Calculated properties

Within r2SCAN+rVV10, the band of the bend of OH bonded to Si (mixed with the Si-O stretch of OH bonded to Si; one mode per cell) at the reacting site after the step O-H* + (O)2Hf(NEtMe)2* → (O)3Hf(NEtMe)* + HNEtMe (earlier: Hf(NEtMe)4 binds at O-H and loses NEtMe as HNEtMe, then the grafted group loses NEtMe as HNEtMe to another O-H) on amorphous SiO2 surface with 4.1 OH groups per nm² (1.5 nm² cell) (remark: such values missed their lab check in r2SCAN+rVV10; one small patch, and a learned potential made the glass; the product may have lower forms) is found to have a harmonic vibrational frequency of 906 1/cm.